Calculated properties

compound	space group	system	theory	remark	result
FrScS₂	No. 194	at the lattice parameters of FrScSe₂	SG4	without LO-TO splitting	top zone-centre optical mode 315 cm-1
Cu₃AgCl₄	No. 121	(001) biaxial strain, ε = +1.6%	evGW@r²SCAN	-	theoretical band gap E_g 2.22 eV
AgFeSb	No. 129	-	HISS	-	mean atomic volume 19.4 Å³/atom
LaTiN₂	No. 123	-	vdW-DF-C09	-	N(E) within ~0.2 eV of E_F 0.504 states/eV per atom; ⟨v_F⟩ 2.746 10⁵ m/s